DFT results

When antipolar orthorhombic (Pbca) ZrO2 with Y on 6.25% of the cation sites, Si on 3.12% of the cation sites and compensating vacancies on 1.56% of the O sites (stress-free, one quasi-random Zr29Y2SiO63 cell) is calculated with HSE06 on r2SCAN+rVV10 geometries (remark: not checked against measurements), the energy relative to the polar Pca21 phase is 4.2 meV per formula unit.
When the gas-phase dissociative electron attachment e⁻ + SiCl3(OMe) → SiCl2(OMe) + Cl⁻ is calculated with CCSD(T)//ωB97X-D3(BJ) (remark: not checked against measurements), the thermochemical threshold energy at 0 K is 1.31 eV.